| formula | system | method | remark | result |
|---|---|---|---|---|
| the reaction CH3C(CH)OH* → CH2C(CH)OH* + H* on Ru(10-11) | - | optB88-vdW//rev-vdW-DF2 | the same calculation in rev-vdW-DF2 missed its lab check | activation barrier from the adsorbed reactant 0.64 eV |
| diamond-cubic germanium | boron in an interstitial position (B_i), in the lowest form on its migration path | PBEsol | a rival form or path lies close; the same calculation in r2SCAN missed its lab check | lowest principal value of the elastic dipole (positive if it expands the crystal) (charge +1, Fermi level at the valence band top) 1.9 eV; middle principal value of the elastic dipole (positive if it expands the crystal) (charge +1, Fermi level at the valence band top) 7.3 eV; highest principal value of the elastic dipole (positive if it expands the crystal) (charge +1, Fermi level at the valence band top) 13.7 eV |
| Al-terminated θ-CuAl2(100) with a flat, clean surface | cut with its top layer 1.09 Å above the next (Al) layer, primitive surface cell | LAK + Boltzmann transport | the same calculation in r2SCAN missed its lab check on pure metals; the bare face reconstructs in a wider cell | diffuseness 1 - p of electron scattering (share of drift momentum lost, 0 if specular) 0.334; added resistivity times thickness per surface of a thick film (averaged over current directions) 4.97 μΩ cm nm; added resistivity times thickness per surface of a thick film (current along [001]) 3.48 μΩ cm nm; added resistivity times thickness per surface of a thick film (current along [010]) 6.47 μΩ cm nm; diffuseness 1 - p of electron scattering (share of drift momentum lost, 0 if specular) (before relaxation) 0.367; added resistivity times thickness per surface of a thick film (if it were fully diffuse) 14.87 μΩ cm nm |
| solid Zn(hfac)2 | molecular crystal, space group C2/c, 4 formula units per primitive cell, an ordered model of a disordered crystal | rev-vdW-DF2 | this method missed its lab check on differences between like compounds; probably too high, as the crystal has no thermal expansion or disorder; a very soft mode may overstate the entropy and pressure | sublimation entropy at 298 K and 1 bar 254 J/(mol K) |
| gaseous SiH2(OMe)2⁺ | doublet, cation of: dimethoxysilane | ωB97X-D3(BJ) | - | Hirshfeld charge on the Si atom 0.59 e; Hirshfeld charge on each lone H on the central Si -0.01 e; least positive Hirshfeld charge on one methoxo ligand -0.01 e; most positive Hirshfeld charge on one methoxo ligand 0.45 e; Hirshfeld spin population on the Si atom 0.04; Hirshfeld spin population on each lone H on the central Si 0.03 |
| gas-phase dissociative ionization e⁻ + WO2Me2 → W(O)Me2 + O⁺ + 2 e⁻ | - | PBE0-D3(BJ)//ωB97X-D3(BJ) | not checked against measurements; a ground state's spin is unsure | thermochemical threshold energy at 0 K 21.36 eV |
| gas-phase dissociation ZnEt2(NH3)⁻ (in loosely held pieces) → ZnEt(NH3) + C2H5⁻ | - | ωB97M-V//ωB97X-D3(BJ) | not checked against measurements; more diffuse functions might bind the anion more; the ion is at best metastable; a dipole-bound anion wouldn't show in this basis | dissociation energy at 0 K 2.54 eV |
| alpha-quartz silicon(IV) oxide | antimony atom occupying a silicon lattice site (SbSi), charge -1 | r²SCAN | such values missed their lab check | initial-state O 1s binding-energy shift from the perfect crystal (mean over 2 atoms 2.0 Å from the defect's centre) -1.69 eV; initial-state O 1s binding-energy shift from the perfect crystal (mean over 2 atoms 2.1 Å from the defect's centre) -2.35 eV; initial-state Si 2p binding-energy shift from the perfect crystal (mean over 2 atoms 3.1 Å from the defect's centre) -1.44 eV; initial-state O 1s binding-energy shift from the perfect crystal (mean over 2 atoms 3.3 Å from the defect's centre) -0.76 eV; initial-state Si 2p binding-energy shift from the perfect crystal (mean over 2 atoms 3.3 Å from the defect's centre) -1.14 eV; initial-state O 1s binding-energy shift from the perfect crystal (mean over 2 atoms 3.6 Å from the defect's centre, the lower in value of 2 sorts there) -0.82 eV |